Computed values

According to DFT (PBE), a (001)-oriented surface of orthorhombic NiSi (nickel monosilicide) (Pmmn) (9.4 Å film) has a ⟨dNN⟩ of 2.303 Å, a slab thickness between the outermost nuclei of 7.721 Å and a shortest interatomic distance of 2.265 Å. According to DFT (PBEsol), a (11-20)-oriented surface of hexagonal ScAuGe (P63mc) (8.6 Å film) has a ⟨dNN⟩ of 2.605 Å, a slab thickness between the outermost nuclei of 6.859 Å and a shortest interatomic distance of 2.538 Å. According to DFT-LDA, a (100)-oriented surface of tetragonal Sc2S2Se (I-4m2) (11.3 Å film) has a ⟨dNN⟩ of 2.430 Å, a slab thickness between the outermost nuclei of 10.70 Å and a shortest interatomic distance of 2.235 Å. At the DFT (PBEsol) level, the (110) surface of B2 AgSc (Pm-3m) (12.0 Å film) shows a ⟨dNN⟩ of 2.861 Å, a slab thickness between the outermost nuclei of 9.565 Å and a shortest interatomic distance of 2.801 Å. According to DFT (PBE), the (101) surface of CuAl2-type Ta2Ni (I4/mcm) (3.8 Å film) has a ⟨dNN⟩ of 2.519 Å, a slab thickness between the outermost nuclei of 2.198 Å and a shortest interatomic distance of 2.483 Å. According to PBE+D3(BJ), a sheet of 4H-SnSe2 (P63mc) (5 layers) has a ⟨dNN⟩ of 2.726 Å, a vertical distance between the top and bottom atoms of 27.31 Å and a mean interlayer spacing ⟨d⟩ of 6.030 Å. According to DFT (PBEsol), a (010)-oriented surface of monoclinic Ga2AlP2As (Cm) (7.8 Å film) has a ⟨dNN⟩ of 2.351 Å, a slab thickness between the outermost nuclei of 6.488 Å and a shortest interatomic distance of 2.323 Å. At the DFT (PBE) level, a (100)-oriented surface of monoclinic Fe4Ni (C2/m) (5.8 Å film) shows a ⟨dNN⟩ of 2.411 Å, a slab thickness between the outermost nuclei of 4.556 Å and a shortest interatomic distance of 2.373 Å.